First-principles data

AlN [P4_332, #212] | DFT (r2SCAN) | E_f -0.89 eV atom⁻¹; vs experimental value: AlN (P63mc): formation enthalpy -318 kJ/mol, or -1.648 eV/atom (298.15 K)
MoOF4 [P4/n], (100) surface | DFT (r2SCAN) | specific surface energy 0.06 J/m^2
Hg6Cd [R-3] | DFT (LDA) | bulk modulus 47 GPa
CdI [R-3m] | HSEsol | magnetic moment 0.00 μB/atom